Calculated properties

At the HSE06 level, the (010) facet of SrCaAuAl (space group Amm2) (slab thickness = 8.7 Å) shows a work function φ of 2.92 eV.
At the HSEsol level, a (10-10) film of Li3YAs2 (about 11 Å thick (on the ordered crystal's own axes), with In for the outermost Li) (remark: doubtful: this k-mesh is coarse for a metal) shows a work function φ of 4.99 eV.
According to r2SCAN+SOC, the (110) facet of Ti₃RhPt₂ (space group P4/mmm) (slab thickness = 8.0 Å) has a work function φ of 4.12 eV.
According to r2SCAN, the (110) facet of MoFe₂Al (space group Fm-3m) (slab thickness = 8.2 Å) (remark: not the ground state; doubtful) has a work function φ of 4.55 eV.
At the HSE06 level, the (100) facet of WAlO₄ (space group Cmmm) (slab thickness = 9.5 Å) (remark: doubtful: the k-mesh, or the interpolation on it, may be too coarse) shows a work function φ of 7.70 eV.
According to r2SCAN, a (100) film of FeIr2Rh (about 8 Å thick ({110} on the underlying tetragonal axes), with Co for the outermost Fe) (remark: doubtful) has a work function φ of 5.05 eV.
According to HSE03, the (010) facet of MgNiIn (space group Pnma) (slab thickness = 6.4 Å) has a work function φ of 3.85 eV.
According to PBEsol, the (100) facet of BaZnAl₃ (space group I-4m2) (slab thickness = 8.9 Å) has a work function φ of 3.58 eV.